copper germanate [R-3] by Boltzmann equation in r2SCAN+U (remark: without scattering by spins) -> ratio of the best direction's lattice thermal conductivity to the worst's at 300 K by the Boltzmann equation in r2SCAN+U 1.25, lattice thermal conductivity in its worst direction at 300 K by the Boltzmann equation in r2SCAN+U 3.04 W/(m K), mean lattice thermal conductivity in r2SCAN+U at 300 K 3.30 W/(m K)
Be3Si9B36C [R3m] by r2SCAN -> magnetic moment 0.00 μB/atom
chalcopyrite copper aluminum diselenide by r2SCAN+rVV10 -> shear modulus 31 GPa, Young's modulus 82 GPa
defect chalcopyrite zinc gallium telluride by HSE06 -> theoretical least direct gap 1.99 eV [lab value: band gap 1.35 eV (defect chalcopyrite, 298 K)]
Cu2CdSnTe2Se2 [Fmm2], (011) surface by r2SCAN+rVV10 -> surface energy 0.47 J/m2
Co3Ni5 [Cmmm] by r2SCAN -> shear modulus 77 GPa, Young's modulus 207 GPa
MoRu2 [C2/m] by r2SCAN -> shear modulus 147 GPa, Young's modulus 380 GPa
YPd5As [P4/mmm] by r2SCAN -> formation energy -0.72 eV/atom
LuMoO4 [P2/c] by r2SCAN (remark: without LO-TO splitting) -> highest zone-center phonon 809 cm-1
MgBe2Se3 [Cc] by HSE06 -> theoretical least direct gap 3.85 eV, theoretical band gap with spin-orbit coupling 3.43 eV
Ba8Ti3Nb4O24 [P3m1] by Meep, on r2SCAN with the gap of HSE06 -> efficiency of a flat lens's zone at 532 nm 39.9 %
Na4AgF5 [Immm] by r2SCAN -> bulk modulus 57 GPa
TiCu4Ag [F-43m] by r2SCAN -> spread of the superconducting gap over the Fermi surface in r2SCAN 42 %, coherence length without defects in r2SCAN 53 nm, London penetration depth without defects in r2SCAN 69 nm, product of λ and the phonons' mean square energy in r2SCAN 235 meV², logarithmic mean energy of the phonons that couple in r2SCAN 17.2 meV
Y4Ga4O11 [P1] by Boltzmann equation in r2SCAN -> share of the lattice thermal conductivity that is tunnelling between modes at 300 K by the Boltzmann equation in r2SCAN 24.17 %, ratio of the best direction's lattice thermal conductivity to the worst's at 300 K by the Boltzmann equation in r2SCAN 1.23, lattice thermal conductivity in its worst direction at 300 K by the Boltzmann equation in r2SCAN 2.78 W/(m K), mean width of the phonons, as a share of their frequency, at 300 K by the Boltzmann equation in r2SCAN 3.32 %, mean lattice thermal conductivity at 300 K by the Boltzmann equation in r2SCAN 3.05 W/(m K), mean lattice thermal conductivity in r2SCAN at 300 K in grains of 20 nm 1.88 W/(m K)
FeSi-type RuGe (210) by r2SCAN -> surface energy 1.80 J/m2
X2-Sc2SiO5 [C2/c] by AMSET (on r2SCAN's bands) -> mobility of electrons in the photodiode 4.0 cm²/(V s), mobility of holes in the photodiode 3.6 cm²/(V s)